KCdSb (space group P6_3/mmc) / r2SCAN meta-GGA / rate of energy dissipation of a hot electron by POP scattering 0.128 eV/ps / hot-electron effective mass 0.08 m0 / hot-hole cooling rate due to polar phonons 0.280 eV/ps / hot-hole mass 0.345 m0 / Pekar factor 1/ε∞ − 1/ε_0 for hot-carrier cooling 0.0316
KGeAs (space group P63mc) / r2SCAN+rVV10 / rate of energy dissipation of a hot electron by POP scattering 0.160 eV/ps / Fröhlich phonon emission time of a hot electron 73.8 fs / hot-electron effective mass 0.128 m0 / hot-hole cooling rate due to polar phonons 0.301 eV/ps / polar LO-phonon emission time τem of hot holes 39.2 fs / hot-hole mass 0.466 m0
Ba6SnN2Te (space group P-6m2) / r2SCAN+rVV10 / rate of energy dissipation of a hot electron by POP scattering 1.880 eV/ps / Fröhlich phonon emission time of a hot electron 11.6 fs / hot-electron effective mass 0.834 m0 / hot-hole cooling rate due to polar phonons 1.579 eV/ps / polar LO-phonon emission time τem of hot holes 13.9 fs / hot-hole mass 0.499 m0